DFT results

According to HSE06, a Si dangling bond (backed by three Si, a centre of the Pb family) near the interface of SiO2 on (110) silicon (0.9 Å into the Si from interface 1, total charge 0, reaction: Si• + NH3 → Si-NH2 + H) (remark: one path at one site in one model; the released atom ends up bonded, not free; an end point may not be fully relaxed; the path dips below its start; not checked against measurements) has an E_IS − E(DB⁰) − E(NH3, gas) of 0.45 eV.
According to r2SCAN, an unsaturated bond on a Ga atom bonded to three N atoms, close to the interface of SiO2 on the polar faces of GaN (0.7 Å into the GaN from interface 1, the Ga face, (0001), of GaN against SiO2, total charge 0, reaction: Ga• + NH3 → Ga-NH2 + H) (remark: one path at one site in one model; the released atom ends up bonded, not free; not checked against measurements) has an E_IS − E(DB⁰) − E(NH3, gas) of -0.87 eV, an apparent reaction barrier measured from the isolated neutral dangling bond and gaseous NH3 of 0.41 eV and a final-state energy relative to the isolated neutral dangling bond and gas-phase NH3 of 0.34 eV.
At the RPBE level, a Si3≡Si• dangling bond near the HfO2/Si(001) interface (0.7 Å into the Si from interface 2, the lower (001) face of Si against HfO2, total charge 0, reaction: Si• + NH3 → Si-NH2 + H) (remark: one path at one site in one model; the released atom ends up bonded, not free; not checked against measurements) shows an E_IS − E(DB⁰) − E(NH3, gas) of 0.15 eV and a final-state energy relative to the isolated neutral dangling bond and gas-phase NH3 of 0.07 eV.
At the r2SCAN level, a dangling bond on a Si atom with two Si-Ge bonds and one Si-Si bond near the interface of a HfO2/SiO2 gate stack on Si0.75Ge0.25(001) pseudomorphically strained to Si (0.6 Å into the Si0.75Ge0.25 from interface 4, the lower (001) face of Si0.75Ge0.25 against SiO2, total charge 0, reaction: Si• + NH3 → Si-NH2 + H) (remark: one path at one site in one model; the bonds that change differ from those named; the released atom ends up bonded, not free; not checked against measurements) shows an E_IS − E(DB⁰) − E(NH3, gas) of -0.06 eV, an apparent reaction barrier measured from the isolated neutral dangling bond and gaseous NH3 of 1.19 eV and a final-state energy relative to the isolated neutral dangling bond and gas-phase NH3 of 0.75 eV.
According to HSE06, a Si dangling bond with three Si back-bonds near the SiO2/Si0.75Ge0.25(001) interface, the Si0.75Ge0.25 strained to Si (0.8 Å into the Si0.75Ge0.25 from interface 2, total charge 0, reaction: Si• + NH3 → Si-NH2 + H) (remark: one path at one site in one model; the bonds that change differ from those named; the released atom ends up bonded, not free; not checked against measurements) has an E_IS − E(DB⁰) − E(NH3, gas) of -0.38 eV and an apparent reaction barrier measured from the isolated neutral dangling bond and gaseous NH3 of 1.42 eV.
According to r2SCAN+rVV10, an unsaturated Ga bond with As_2O back-bonds near the interface of Al2O3 on cation-terminated In0.5Ga0.5As(001) (0.5 Å into the In0.5Ga0.5As from interface 2, the lower cation-terminated (001) face of In0.5Ga0.5As against Al2O3, total charge 0, reaction: Ga• + NH3 → Ga-NH2 + H) (remark: one path at one site in one model; the released atom ends up bonded, not free; not checked against measurements) has an E_IS − E(DB⁰) − E(NH3, gas) of -1.14 eV.
At the r2SCAN level, a near-interface C dangling bond with three Si neighbours in SiO2 on the polar 4H-SiC surfaces (0.8 Å into the 4H-SiC from interface 2, the C face, (000-1), of 4H-SiC against SiO2, total charge 0, reaction: C• + NH3 → C-NH2 + H) (remark: one path at one site in one model; not checked against measurements) shows an E_IS − E(DB⁰) − E(NH3, gas) of -0.73 eV, an apparent reaction barrier measured from the isolated neutral dangling bond and gaseous NH3 of 2.60 eV and a final-state energy relative to the isolated neutral dangling bond and gas-phase NH3 of 1.72 eV.
At the RPBE level, a Si3≡Si• dangling bond near the Al2O3/Si(001) interface (0.9 Å into the Si from interface 1, the upper (001) face of Si against Al2O3, total charge 0, reaction: Si• + NH3 → Si-NH2 + H) (remark: one path at one site in one model; the bonds that change differ from those named; the released atom ends up bonded, not free; not checked against measurements) shows an E_IS − E(DB⁰) − E(NH3, gas) of 0.42 eV and an apparent reaction barrier measured from the isolated neutral dangling bond and gaseous NH3 of 2.14 eV.